Computed values

r2SCAN meta-GGA predicts that Co2VSi (space group Fm-3m) has a plasma energy of 3.53 eV, a square root of the mean-square Fermi velocity of 2.83 ×10⁵ m/s, a ρ·λ of 12.0 ×10⁻¹⁶ Ω m² and a current spin polarisation P of 100 %.

r2SCAN meta-GGA gives FeRhIrPt (space group Pmmm) a plasma energy of 4.96 eV, a square root of the mean-square Fermi velocity of 4.38 ×10⁵ m/s, a ρ·λ of 9.66 ×10⁻¹⁶ Ω m², an ω_p,min of 4.78 eV, a largest principal plasma frequency of 5.08 eV and a resistivity scaling figure of merit ρλ for the best axis of 8.68 ×10⁻¹⁶ Ω m².

r2SCAN meta-GGA gives Ti4Ga5Sn (space group P4/m) a plasma energy of 2.97 eV, a square root of the mean-square Fermi velocity of 3.83 ×10⁵ m/s, a ρ·λ of 23.9 ×10⁻¹⁶ Ω m², an ω_p,min of 2.50 eV, a largest principal plasma frequency of 3.17 eV and a resistivity scaling figure of merit ρλ for the best axis of 21.7 ×10⁻¹⁶ Ω m².

r2SCAN meta-GGA predicts that Y2MgAg (space group Fm-3m) has a plasma energy of 3.90 eV, a square root of the mean-square Fermi velocity of 3.98 ×10⁵ m/s and a ρ·λ of 13.6 ×10⁻¹⁶ Ω m².

r2SCAN meta-GGA predicts that Mn2CoRhAs2 (space group Pm) has a plasma energy of 2.08 eV, a square root of the mean-square Fermi velocity of 2.23 ×10⁵ m/s, a ρ·λ of 29.8 ×10⁻¹⁶ Ω m², an ω_p,min of 1.75 eV, a largest principal plasma frequency of 2.43 eV and a resistivity scaling figure of merit ρλ for the best axis of 20.5 ×10⁻¹⁶ Ω m².

r2SCAN meta-GGA predicts that MgIn15Sn4 (space group P4/mmm) has a plasma energy of 7.44 eV, a square root of the mean-square Fermi velocity of 11.2 ×10⁵ m/s, a ρ·λ of 10.6 ×10⁻¹⁶ Ω m², an ω_p,min of 6.20 eV, a largest principal plasma frequency of 7.99 eV and a resistivity scaling figure of merit ρλ for the best axis of 9.38 ×10⁻¹⁶ Ω m².

r2SCAN meta-GGA gives La3NiAu3 (space group Imm2) a plasma energy of 3.48 eV, a square root of the mean-square Fermi velocity of 4.15 ×10⁵ m/s, a ρ·λ of 18.2 ×10⁻¹⁶ Ω m², an ω_p,min of 2.89 eV, a largest principal plasma frequency of 3.89 eV and a resistivity scaling figure of merit ρλ for the best axis of 15.0 ×10⁻¹⁶ Ω m².

r2SCAN meta-GGA predicts that Ni2AgIn2 (space group P4/mbm) has a plasma energy of 5.04 eV, a square root of the mean-square Fermi velocity of 6.07 ×10⁵ m/s, a ρ·λ of 12.5 ×10⁻¹⁶ Ω m², an ω_p,min of 4.60 eV, a largest principal plasma frequency of 5.82 eV and a resistivity scaling figure of merit ρλ for the best axis of 8.45 ×10⁻¹⁶ Ω m².